First-principles data

bond scission of adsorbed CHC that gives C2* and H* on molybdenum (111) | optB88-vdW//rev-vdW-DF2 (remark: the same calculation in rev-vdW-DF2 missed its lab check) | barrier height from the adsorbed reactant to the transition state: 0.48 eV
amorphous multicomponent oxide with In, Ga and Zn cations in a mole ratio of 10:1:1, 60 In atoms, quenched sample no. 2, free of defects | HSE06 on r2SCAN geometries (remark: such values missed their lab check, which had only other elements; a learned potential made the glass) | mean absolute C_Q(¹¹⁵In) (all sites): 208 MHz | mean absolute ¹¹⁵In quadrupolar coupling constant C_Q over the 29 sites coordinated by 5 O atoms: 222 MHz | mean absolute ¹¹⁵In quadrupolar coupling constant C_Q over the 28 sites coordinated by 6 O atoms: 193 MHz
H2S adsorbed on amorphous HfO2 with 6.7 OH per nm², coverage 0.84 per nm², intact | r2SCAN+rVV10 (remark: one small patch, and a learned potential made the glass) | net charge of the adsorbed species by Bader partitioning: 0.03 e | vacuum level shift upon adsorption: 0.01 eV
As substituting for one Pt atom at a depth of 4.6 Å in Pt(111) | rev-vdW-DF2 (remark: this method missed its lab check on pure metals) | ΔE for host + AsH3(g) → host with As in place of one Pt + 3/2 H2(g) + Pt(s): -0.90 eV
bare RuAl(110) surface, surface Ru atom (bonded to 6 Al and 4 Ru, and to Cl of the adsorbate; 0.1 Å above the adsorbate-free surface's top heavy atom; one of 3 alike) beside reacted TaCl5 (split into Cl4Ta (on Al and Ru) and Cl (on Al and Ru)), θ = 1.00 nm⁻² | r2SCAN+rVV10 (remark: other products may be lower) | Ru-Al bond length (min): 2.57 Å | longest Ru–Al bond length: 2.64 Å | smallest bonded Ru–Ru distance: 2.86 Å | upper end of the Ru–Ru bond-length range: 3.04 Å | d(Ru–Cl_ads): 2.48 Å
SiO2 on Si(001), mean line of the regular Si atoms inside the amorphous SiO2 in a stack | r2SCAN ΔSCF on HSE06 geometries (remark: one small model of the interface; the frozen core made Si's shifts 12% too large in test molecules; includes this model's interface dipole) | core-level shift (CLS) of Si 2p from its mean binding energy at interior sites of the silicon layer: 4.21 eV
reaction Co(CH3NC(CH3)NCH2)(Me-amd)* → Co(Me-amd)* + CH3NC(CH3)NCH2* on Al/Co-terminated CoAl(110), Me-amd: N,N'-dimethylacetamidinate | optB88-vdW//rev-vdW-DF2 (remark: the same calculation in rev-vdW-DF2 missed its lab check; only an estimate, as no saddle converged) | barrier height from the adsorbed reactant to the transition state: 0.39 eV
interstitial O segregated to the RuAl(110)/3C-SiC(111) interface with Si termination of the SiC, solute coverage 1 atom per 1.64 nm², 13:20 coincidence cell, 16.1° rotation, SiC strained 0.8% and -1.3% | r2SCAN (remark: this method missed its lab check; an idealized interface, with no sites tried inside the SiC; includes a transfer of charge that parted faces wouldn't have) | change in Griffith work of interfacial separation per solute atom (Rice-Wang, negative if embrittling), solute on the SiC fracture surface: -0.38 eV | shift in the work of separation per unit interface area due to segregation, for cleavage leaving the solute on SiC: -0.04 J/m^2
cyclo-CH2CH2CH2CH2CH2 adsorbed on W(110) | rev-vdW-DF2 (remark: this method missed its lab check) | adsorption energy, with more negative values meaning stronger binding: -0.58 eV | ΔE_f [CH4(g)/H2(g) reference]: 2.88 eV
α-AlF3(01-12) carrying one AlF3 adspecies, ligand transfer F* + HCl → Cl* + HF, which hands Cl to the added Al atom (originally bonded to 5 F), A = 1.92 nm² per surface cell | r2SCAN+rVV10 | QTAIM charge of the reacting Al atom in the transition state: 2.63 e | QTAIM charge of the reacting F atom in the transition state: -0.78 e | QTAIM charge of the reacting H atom in the transition state: 0.58 e | QTAIM charge of the reacting Cl atom in the transition state: -0.63 e
gas-phase dissociation GeHEt → GeH + C2H5 | ωB97M-V//ωB97X-D3(BJ) (remark: not checked against measurements) | bond strength (BDE, 0 K): 2.52 eV
V_O+H complex in a-GaZnO with Ga:Zn = 1:1, charge state 0, H bonded to Ga (1.64 Å) and Zn (1.96 Å), closest O 2.82 Å away from H | r2SCAN (remark: a learned potential made the glass) | Bader charge on H: -0.44 e
reaction Ir(Me-amd)(CO)* → Ir(Me-amd)* + CO* on Si-terminated IrSi(011) (axes b < a < c), Me-amd: N,N'-dimethylacetamidinate | RPBE//rev-vdW-DF2 (remark: this method puts whole depositions too far uphill) | reaction energy at infinite separation of the adsorbed species: 0.60 eV
Si(110):H with one H on every atop site, band of the umbrella of CH3 bonded to Si (3 modes per cell) at the reacting site after the step Si-H* + SiMe3(NMe2) → Si-SiMe3* + HNMe2, A_cell = 1.3 nm² | rev-vdW-DF2 (remark: not checked against measurements; the product may have lower forms) | IR intensity per cell with the field normal to the surface: 3.3 km/mol
amorphous Si3N4 with 4.3×10¹⁴ cm⁻² NH2 and 4.3×10¹⁴ cm⁻² NH, reaction [C5H7O2]* + HfCp2Cl2 → Cl* + [C5H7O2]Hf(C5H5)2Cl (HfCp2Cl2 = dichlorobis(cyclopentadienyl)hafnium) at a full inhibitor layer of acetylacetone (enol) (bound by Hacac + NH2* → C5H7O2* + NH3; 3.4 per nm²), less one molecule per cell,, slab cell with a surface area of 1.16 nm² | HSE06-D3(BJ)//r2SCAN+rVV10 (remark: not checked against measurements; a higher saddle may lie on the way; from a constrained structure, not a true saddle; its edge-sharing tetrahedra may be unusually reactive; one patch of a glass that a learned potential made; the slab has a lower form) | transition-state energy referenced to the reactants at infinite separation: 2.96 eV | activation energy from the adsorbed state: 3.96 eV
amorphous In-Ga oxide (In:Ga = 1:1), Ga atom (neighbours O at 1.87, 1.88, 1.88, 1.93 and 2.11 Å; nearest metal Ga at 3.12 Å; 5.09 Å from the defect) at an O vacancy holding one H (charge 0; as H on metal; the missing O was bonded to 3 In and 1 Ga; nearest metals In at 1.6 Å, Ga at 2.2 Å, In at 2.3 Å, In at 3.3 Å and Ga at 3.6 Å) | LAK on r2SCAN geometries (remark: a learned potential made the glass; this form is never the stable one in HSE06) | site-projected s spin magnetisation (PAW sphere): 0.001 electrons | p contribution to the atom's net spin in its projector augmented-wave (PAW) sphere: 0.002 electrons | l = 2 spin population in the atom's PAW augmentation sphere: 0.001 electrons